Relaxed structures from a DFT study of an ordered monolayer of the thiol C11H22S (R-SH → RS* + H*, R = undec-10-enyl, H* on a surface anion) on bare rutile SnO2(110)

They can include metastable forms, forms that only their symmetry keeps from distorting, and reference structures, such as a clean host or a free molecule. Many lattices were held, and may come from another functional. Learned potentials proposed many of the starting structures, and made any amorphous part.

A slab (11 C, 22 H, 32 O, 1 S and 16 Sn atoms), relaxed in rev-vdW-DF2 with the first 24 atoms held:
82
Lattice="5.2423 3.6658 0 -3.8451 5.4987 0 0 0 48" pbc="T T F"
O 0.697 4.582 1
O 3.318 6.415 1
Sn -0.614 3.666 2.164
Sn 2.007 5.498 2.164
O 0.594 1.937 2.285
O 3.216 3.77 2.285
O -1.823 5.394 2.286
O 0.799 7.226 2.286
Sn 2.619 1.833 2.57
Sn 5.24 3.666 2.57
O 0.697 4.582 3.616
O 3.318 6.415 3.616
O 2.619 1.833 4.556
O 5.24 3.666 4.556
Sn 0.696 4.582 5.634
Sn 3.317 6.415 5.634
O 0.139 2.589 5.745
O 2.76 4.421 5.745
O -1.367 4.743 5.744
O 1.254 6.576 5.744
Sn 1.308 0.917 5.898
Sn 3.93 2.749 5.898
O 2.619 1.833 7.166
O 5.24 3.666 7.166
O 0.711 4.56 7.767
O 3.337 6.388 7.763
Sn -0.625 3.643 9.08
Sn 2.03 5.502 9.077
O 0.848 7.178 9.147
O 0.565 1.973 9.231
O 3.19 3.81 9.232
O -1.795 5.329 9.152
Sn -1.212 7.31 9.239
Sn 1.402 9.151 9.289
O 0.668 4.625 10.366
O 3.302 6.433 10.496
O -1.15 7.222 11.269
O 1.444 9.084 11.379
Sn 0.707 4.57 12.349
O 0.189 2.609 12.473
O 2.724 4.383 12.518
Sn -1.89 2.708 12.653
O -1.295 4.708 12.734
Sn -2.48 6.416 12.685
O 1.263 6.496 12.722
Sn 0.058 8.183 12.701
O 2.575 1.874 13.967
O 1.395 9.159 14.02
H 4.738 4.353 14.577
H 0.287 3.653 15.042
S 3.508 5.945 15.124
H -1.722 5.232 15.421
C -0.512 3.484 15.788
H 0.592 6.039 15.964
C -1.154 4.784 16.252
H 2.474 2.021 16.396
H -0.023 2.958 16.627
C -0.133 5.799 16.765
H -1.89 4.557 17.044
H 0.885 8.413 16.968
C -0.805 7.086 17.241
H 2.802 4.384 17.505
H 0.455 5.355 17.593
C 0.182 8.123 17.775
H -1.536 6.839 18.036
H -0.132 1.447 18.314
C 3.335 3.87 18.327
H -2.071 2.998 18.633
H 0.804 7.67 18.572
C 4.29 4.847 19.009
H 2.558 3.56 19.054
C -1.645 2.453 19.497
H 0.158 3.664 19.664
H -0.463 0.677 19.865
H 2.737 5.844 20.138
H -0.033 6.074 20.058
C -0.714 3.386 20.284
C -0.964 5.872 20.597
C -1.402 4.623 20.778
H -1.511 6.736 20.981
H -0.316 2.819 21.15
H -2.34 4.46 21.326
